We ran DFT (r2SCAN) on tetragonal Co3Mn4Pt (P4/mmm, tetragonal) (remark: without LO-TO splitting) and found that its maximum zone-center phonon frequency (no LO-TO splitting) is 313 cm⁻¹.